PBEsol+DMFT predicts that SiTiZnZr (space group F222) has a largest long-lived d-shell local moment in the paramagnetic state of 0.216 μB, a largest instantaneous d-electron local moment of 1.658 μB and a mass enhancement factor of 1.151. PBEsol+DMFT gives Ti substituting for Sc in ScBiSe3 (space group R3m) (14.3% Ti) a largest long-lived d-shell local moment in the paramagnetic state of 0.981 μB and a largest instantaneous d-electron local moment of 1.536 μB. PBEsol+DMFT gives the Cr_i^× defect in Cr3S8Ta (space group R-3m) (24 atoms per supercell) a largest long-lived d-shell local moment in the paramagnetic state of 3.074 μB and a largest instantaneous d-electron local moment of 3.314 μB. PBEsol+DMFT gives As2CrCuSr (space group I-4m2) a largest long-lived d-shell local moment in the paramagnetic state of 3.124 μB and a largest instantaneous d-electron local moment of 3.487 μB. PBEsol+DMFT gives a (10-10) slab of Ge2In3RuY3 (space group P-62m) (6.3 Å slab) a largest long-lived d-shell local moment in the paramagnetic state of 0.122 μB, a largest instantaneous d-electron local moment of 1.472 μB and a mass enhancement factor of 1.044. PBEsol+DMFT predicts that Hf2O8TiW (space group Pm) has a largest long-lived d-shell local moment in the paramagnetic state of 0.066 μB and a largest instantaneous d-electron local moment of 1.124 μB. PBEsol+DMFT gives the Bi_Se defect (next to 2 Ti and 1 Zr) in ordered Zr0.5Ti0.5Se2 (space group P2/m) (1-in-16 replacement) a largest long-lived d-shell local moment in the paramagnetic state of 0.098 μB and a largest instantaneous d-electron local moment of 1.494 μB. PBEsol+DMFT gives MoPt2Se8V (space group P2) a largest long-lived d-shell local moment in the paramagnetic state of 0.972 μB, a largest instantaneous d-electron local moment of 2.039 μB and a mass enhancement factor of 1.923.